Calculated properties

crystal & space group & system & functional & energy relative to the unstrained cell [meV/atom] & mean in-plane stress, positive in tension [GPa] \\
\hline
Mn-Co-Pt-Ni compound Mn$_{2}$Co$_{3}$Pt$_{4}$Ni$_{3}$ & P2/m & +4.5% biaxial strain in (001), no Poisson relaxation & MACE-MPA-0 (machine-learned potential) & 61.83 & 14.87 \\
Ba$_{2}$TlSbO$_{6}$ & Fm$\bar{3}$m & ε$_{biax}$ = -1.5% in the (001) plane & GGA-PBEsol & 5.695 & -4.001 \\